DFT (r2SCAN) predicts that Ga3 La1 Zn1 [I-4m2] has a cell volume per atom of 20 Å³/atom.
r2SCAN+U shifted to the HSE06 gap predicts that Mn2Ti3V(PO4)6 [P1] has a n(589 nm) at 34° from c of 1.65, a refractive index at 589 nm for light polarized at 57° to a of 1.80 and an index of refraction at 55° to the b-axis for a wavelength of 589 nm of 1.81.